First-principles data

[mBJ] Rb3IrH6 (Fm-3m), at 3 GPa: onset of strong absorption (10 per μm) = 5.789 eV, reflectance at 589 nm = 8.256 %, refractive index at 589 nm = 1.806, extinction coefficient at 589 nm = 0.000, refractive index at 193 nm = 2.837, extinction coefficient at 193 nm = 1.157
[vdW-DF2] Mn-Co compound MnCo15 (Pm-3m): net magnetic moment = 1.8 μB/atom
[LDA] Cu-Co-Sn compound CuCo2Sn2 (Pmma) (remark: doubtful: it includes the strain energy of another functional's geometry): formation energy = -0.1 eV/atom
[HSE06] calcium lead oxide CaPb2O5 (C2/c): volume = 16 Å³/atom
[PET-OMat-S (machine-learned potential)] molybdenum niobium carbide MoNb2C (Cmcm): volume = 14 Å³/atom
[PBEsol] Sc6In2N (Fm-3m), +3% biaxial strain in the (111) plane, other dimensions held: density of states within about 0.2 eV of the Fermi level = 0.931 states/eV per atom, energy relative to the unstrained cell = 20.68 meV/atom, mean in-plane stress, positive in tension = 5.325 GPa
[MACE-MPA-0 (machine-learned potential)] zinc arsenide Zn3As2 (P-3m1): shear modulus (Hill average) = 10.34 GPa, Young's modulus (Hill average) = 29.49 GPa, elastic constant C11 = 91.98 GPa, elastic constant C12 = 63.55 GPa, elastic constant C13 = 43.60 GPa, elastic constant C33 = 109.8 GPa; vs measured: Zn3As2 (phase not stated): Young's modulus = 62.3 GPa (polycrystal, ultrasonic wave velocities)
[PBEsol] thallium cadmium lead sulfide Tl2CdPbS4 (I-42m): shear modulus (Hill average) = 13.63 GPa, Young's modulus (Hill average) = 35.68 GPa, elastic constant C11 = 49.77 GPa, elastic constant C12 = 16.68 GPa, elastic constant C13 = 17.77 GPa
[PBEsol] GaAl3PSb3 (R3m): theoretical band gap = 0.0 eV
[SOGGA] Na2CdGeSe3Te (Cm): theoretical smallest direct gap = 0.790 eV
[HSE06] Sr2TiRuO6 (Fm-3m): volume = 12 Å³/atom
[PBEsol] delafossite AgInO2 (R-3m), +1.2% shear strain between [11-20] and [0001]: energy relative to the unstrained cell = 0.057 meV/atom, shear stress = 0.134 GPa
[rVV10] C8H10N2 (P2_1/c): mean electron effective mass = 1.68 m_e
[PBEsol] Sr-Mg-Hg-In compound SrMgHg2In2 (P-3m1): volume = 25 Å³/atom
[r2SCAN] yttrium scandium zinc nitride YSc2ZnN (P4/mmm): density of states within about 0.2 eV of the Fermi level = 0.683 states/eV per atom, shear modulus (Hill average) = 73.59 GPa, Young's modulus (Hill average) = 178.0 GPa, elastic constant C11 = 189.8 GPa, elastic constant C12 = 78.90 GPa, elastic constant C13 = 40.63 GPa
[r2SCAN] nickel telluride Ni3Te4 (C2/m): theoretical band gap = 0.0 eV
[PBEsol] V-Cr-Ir compound V4CrIr5 (P4/mmm): volume = 13 Å³/atom
[PBEsol] Mn-Au compound MnAu5 (Pmmn), +2.4% biaxial strain in the (100) plane: volume = 17 Å³/atom
[HSE06] Rh-Ni-Cu compound Rh6NiCu (C2/m): volume = 13 Å³/atom
[vdW-DF3-opt1] Pd2Te3 (R-3m): formation energy = -0.3 eV/atom
[r2SCAN+rVV10] IrSnTe (P21/c): onset of strong absorption (10 per μm) = 1.312 eV, reflectance at 589 nm = 45.78 %, refractive index at 589 nm = 4.652, extinction coefficient at 589 nm = 1.541, refractive index at 193 nm = 1.425, extinction coefficient at 193 nm = 2.483
[r2SCAN] calcium ruthenium silver oxide Ca2RuAg3O6 (C2/m): volume = 15 Å³/atom
[GAM] K2MgCoH6 (P-3m1), at 2.5 GPa: volume = 13 Å³/atom
[SOGGA11] Ta-Mo-Co-Cu compound TaMoCo3Cu (R3m) (remark: doubtful): formation energy = 0.0 eV/atom
[PET-OMat-S (machine-learned potential)] yttrium hafnium nitride YHfN2 (R-3m): volume = 13 Å³/atom
[MACE-MPA-0 (machine-learned potential)] Co-Cu compound CoCu6 (Fmmm): lowest optical phonon at the zone centre (negative if imaginary) = -56.30 cm⁻¹
[SCAN] SnGe4Se5 (C2/m): theoretical band gap = 0.0 eV
[HSE06] Al8P5As3 (Amm2), Amm2 order with 54% unlike pairs: formation energy = -0.7 eV/atom
[r2SCAN+rVV10] tin hafnium molybdenum sulfide SnHfMoS6 (P3m1): density of states within about 0.2 eV of the Fermi level = 0.194 states/eV per atom
[LDA (VWN)] Hf3GeO (Cmcm), +2.4% uniaxial strain along [100]: density of states within about 0.2 eV of the Fermi level = 0.359 states/eV per atom
[SevenNet-l3i5 (machine-learned potential)] MoCo2Ni (I-4m2): volume = 12 Å³/atom
[r2SCAN+D3(BJ)] indium gallium sulfide InGaS2 (P3m1): bulk modulus = 33 GPa